First-principles data

crystal; space group; functional; surface energy [J m-2]
RhMn₂ (001) surface; Cmcm; DFT (r2SCAN); 1.97